Calculated properties

Compound  Symmetry  System  Theory  ρλ along the c-axis [10⁻¹⁶ Ω m²]
MgCNi3  Pm-3m  -3% biaxial strain in the (001) plane  DFT (r2SCAN)  10.05